Formula & Case & Theory & Remark & Result \\
\hline
Ga-Zn-O in the amorphous phase (Ga:Zn at. ratio 1:5) & Zn atom (bonded to 3 O; to 4 O without the defect; 2.53 Å from the defect) at an O vacancy with one H 2.3 Å away (charge -1; as H on metal; the missing O was bonded to 2 Ga and 1 Zn; the metals nearest to the vacant site are Ga at 1.6 Å, Ga at 1.8 Å, Zn at 2.5 Å, Zn at 2.9 Å and Zn at 3.3 Å) & LAK on r2SCAN geometries & such values missed their lab check; a learned potential made the glass; metals trap two of the electrons, and in HSE06 such forms are almost never as stable as charge +1 & C_Q(⁶⁷Zn) 46.2 MHz \\
In-Zn-O in the amorphous phase (In:Zn at. ratio 1:2) & Zn atom (bonded to 4 O; 3.60 Å from the defect) at an O vacancy (charge +2; the missing O was bonded to 1 In and 3 Zn; nearest metals Zn at 1.9 Å, Zn at 2.3 Å, In at 2.3 Å, Zn at 2.6 Å and Zn at 2.9 Å) & r2SCAN meta-GGA & such values missed their lab check; a learned potential made the glass; the sign means little, as η is near 1 & C_Q(⁶⁷Zn) 21.9 MHz; electric field gradient asymmetry parameter 0.97 \\